Computed values

Crystal  Space group  Method  Rms displacement at 298 K (Sr, a) [Å]  Rms displacement at 298 K (Sr, b) [Å]  Rms displacement at 298 K (Sr, c) [Å]  Rms displacement at 298 K (Zr, a) [Å]  Rms displacement at 298 K (Zr, b) [Å]  Rms displacement at 298 K (Zr, c) [Å]
Sr₄ZrN₄  P-1  DFT-r2SCAN  0.095  0.092  0.096  0.070  0.068  0.072